r²SCAN+D4 predicts that a neutral vacant O site (VO) (site 1 of 3) in orthorhombic barium indium oxide (36-atom cell, μi = μi(pure element)) (remark: doubtful: it includes the strain energy of another functional's geometry) has a formation energy of 3.7 eV. GFN1-xTB (tight binding) gives Nb substituting for Ti in TiMoSe4 (P-6m2) (11.1% Nb) (remark: doubtful: it relaxed to a cell whose proportions differ from the given one's by over 8%) a density of states within about 0.4 eV of the Fermi level of 0.605 states/eV per atom. GGA-PBEsol gives monoclinic ZrHfSiO₆ (#3) a lattice constant a of 5.700 Å, a lattice constant b of 6.386 Å, a lattice constant c of 5.733 Å, a density of 3.513 g/cm³, a mean distance to the nearest neighbour of 1.767 Å and a mean distance from Hf to its 4 nearest neighbours of 1.932 Å. GGA-PBE predicts that Ta at the Zr position (TaZr) in trigonal Hf₂ZrC₃ (#164) (1 in every 4 substituted) has a substitution energy of 0.2 eV.